## Fe3RhCo2 (P4/mmm), (110) surface, 4.0 Å film
PBEsol results
work function: 4.93 eV

## B<sub>2</sub>F<sub>8</sub>V (C2/m, No. 12), neutral native B interstitial, 33 atoms/cell
LDA+U results
net spin moment of the cell: 10 μB
largest spin moment on one atom: 2.922 μB

## C<sub>5</sub>Ta<sub>3</sub>TiV (R3m, No. 160), Hf-for-Ta substitution (site 3 of 3), substituted fraction x = 1/12
PBEsol results
remark: doubtful: the cell's symmetry or starting geometry may have kept it from a lower structure
substitution energy: -0.56 eV

## thortveitite-type In2Ge2O7 (C2/m), Cr substituting for In, 1 in 6
HSE06 results
lattice constant a: 6.610 Å
lattice constant b: 8.751 Å
lattice constant c: 4.915 Å
mean distance from the doped site to its 6 nearest neighbours: 2.007 Å
change in volume per atom: -2.709 %

## half-Heusler GeNiTi (F-43m, No. 216), (110)-oriented surface, 5.9 Å thick film
HSE06 results
calculated band gap: 0.00 eV

## As<sub>3</sub>Sc<sub>5</sub> (P6<sub>3</sub>/mcm, No. 193), neutral Sc vacancy (15-fold site), 48 atoms/cell
r²SCAN results
mean outward shift of the defect site's first shell of neighbours: -0.024 Å
largest shift of a host atom: 0.159 Å

## Sn3Si5C6Ge2 (R3m)
r2SCAN+SOC results
density of states within about 0.4 eV of the Fermi level: 0.121 states/eV per atom

## pyrochlore-type lanthanum zirconate
HSE06 results
calculated widest gap near the Fermi level: 5.621 eV
calculated gap between filled and empty levels: 5.621 eV

## Cr<sub>3</sub>Fe (R-3m, No. 166)
OFR2 results
net moment: 0.49 μB per atom

## ordered AlAs<sub>0.6</sub>Sb<sub>0.4</sub> (R3m, No. 160), (11-20)-oriented surface, 6.2 Å thick film
r²SCAN results
electron affinity: 4.91 eV

## ordered In<sub>0.125</sub>Ga<sub>0.375</sub>Al<sub>0.5</sub>Sb (C2, No. 5)
r²SCAN results
energy of formation: -0.24 eV per atom

## strontium tungstate (C2/c, No. 15), Si-for-W substitution, substituted fraction x = 1/4
PBEsol results
remark: doubtful: it relaxed to a cell whose proportions differ from the given one's by over 8%
substitution energy: 3.49 eV

## AgHgRbSe<sub>2</sub> (C2/m, No. 12), Mg-for-Ag substitution, substituted fraction x = 1/6
LDA results
remark: doubtful: it includes the strain energy of another functional's geometry
substitution energy: -1.48 eV

## PdScSi (P31m, No. 157), neutral native Sc interstitial, 27 atoms/cell
r²SCAN results
density of states within about 0.4 eV of the Fermi level: 0.413 states/eV per atom

## Co<sub>4</sub>GaGe<sub>3</sub>Y<sub>2</sub> (P-4m2, No. 115)
r²SCAN results
density of states within about 0.4 eV of the Fermi level: 0.732 states/eV per atom

## ordered Ge<sub>0.75</sub>Si<sub>0.25</sub> (R-3, No. 148)
r²SCAN results
lattice constant a: 9.711 Å
lattice constant c: 5.979 Å

## CaYZn<sub>10</sub> (Pmmm, No. 47), neutral Zn vacancy (site 2 of 5), 24 atoms/cell
r²SCAN results
density of states within about 0.4 eV of the Fermi level: 0.328 states/eV per atom

## ordered In<sub>0.6</sub>Ga<sub>0.4</sub>P<sub>0.2</sub>Sb<sub>0.8</sub> (Imm2, No. 44)
PET-OMAD-S (machine-learned potential) results
bulk modulus: 48 GPa

## Mo<sub>3</sub>Ti<sub>4</sub> (C2/m, No. 12), (100)-oriented surface, 9.5 Å thick film
r²SCAN results
surface energy: 2.64 J/m²

## TaVO5 (Pnma), Re substituting for Ta, 1 in 4
r²SCAN results
remark: doubtful: differences from other cells or methods may come from unequal k-meshes, smearings or other settings
largest spin moment on one atom: 0.809 μB

## calcium gallate (Fd-3m, No. 227), neutral Ca vacancy, 28-site supercell, all Δμ = 0 relative to the elemental phases
r2SCAN+D3(BJ) results
defect formation energy: 9.39 eV

## ordered In<sub>0.75</sub>Ga<sub>0.25</sub>Sb (Amm2, No. 38)
HSE06 results
energy of formation: -0.15 eV per atom

## PtNiCu6 (C2/m), (010) surface, 7.3 Å film
HSE06 results
remark: doubtful: it includes the strain energy of another functional's geometry
surface energy: 1.57 J/m²

## Ca<sub>3</sub>Cu<sub>2</sub>Mn<sub>2</sub>Sb<sub>4</sub> (P-3m1, No. 164)
r²SCAN results
density of states within about 0.4 eV of the Fermi level: 0.187 states/eV per atom
largest spin moment on one atom: 4.334 μB

## AgAu<sub>3</sub>Ba<sub>2</sub>Ga<sub>4</sub> (C222, No. 21), La-for-Ba substitution, substituted fraction x = 1/6
PBEsol results
density of states within about 0.4 eV of the Fermi level: 0.537 states/eV per atom

## H<sub>6</sub>KRhSr (F-43m, No. 216), Pt-for-Rh substitution, substituted fraction x = 1/8
HSE06 results
calculated widest gap near the Fermi level: 4.083 eV
calculated gap between filled and empty levels: 0.000 eV

## zirconium dioxide (P4<sub>2</sub>/nmc, No. 137)
r²SCAN results
elastic constant C11: 378.6 GPa
elastic constant C12: 227.8 GPa
elastic constant C13: 64.41 GPa
elastic constant C33: 302.8 GPa
elastic constant C44: 29.71 GPa

## ordered Hf<sub>0.5</sub>Zr<sub>0.5</sub>Pt (P4mm, No. 99)
r²SCAN results
lattice constant a: 3.570 Å
lattice constant c: 6.005 Å
density: 14.32 g/cm³
mean distance to the nearest neighbour: 2.730 Å
mean distance from Pt to its 14 nearest neighbours: 3.120 Å

## Ge<sub>4</sub>Ir<sub>3</sub>La<sub>2</sub>Mg (P-4m2, No. 115), Cd-for-Mg substitution, substituted fraction x = 1/4
r2SCAN+SOC results
density of states within about 0.4 eV of the Fermi level: 0.541 states/eV per atom

## Cd<sub>3</sub>S<sub>2</sub>Se (Cc, No. 9), (010)-oriented surface, 7.3 Å thick film
BLYP+D3 results
electron affinity: 3.89 eV

## TaNb2Ge2 (P4/mbm), (100) surface, 10.2 Å film
PBEsol results
work function: 4.33 eV

## Nb<sub>4</sub>Ta<sub>5</sub>Zr (P4/mmm, No. 123), (101)-oriented surface, 9.7 Å thick film
r²SCAN results
work function: 3.68 eV